DFT results

compound & symmetry & system & functional & calculated band gap [eV] \\
\hline
Ir$_{7}$Mo & #187 & on the lattice of MoCo7 & PBEsol+SOC & 0.00 \\
Nb$_{2}$Ta$_{2}$CN$_{3}$ & #8 & -3% uniaxial strain along [100] & HSE06 & 0.00 \\
Pt$_{2}$TiS$_{2}$Se$_{4}$ & #8 & on the lattice of ZrPt2S2Se4 & rev-vdW-DF2 & 0.30 \\
GaIn$_{5}$Sb$_{6}$ & #156 & - & r2SCAN & 0.00 \\